Calculated properties

Formula; Space group; Case; Functional; Result
SrPdAs₂O₆; R3m, No. 160; -; MACE-MPA-0 (machine-learned potential); formation enthalpy -1.36 eV atom⁻¹
MgCu2SiSSe3; Cm; -0.8% biaxial strain in the (001) plane; WC; hole effective mass (harmonic mean over directions) 0.459 mₑ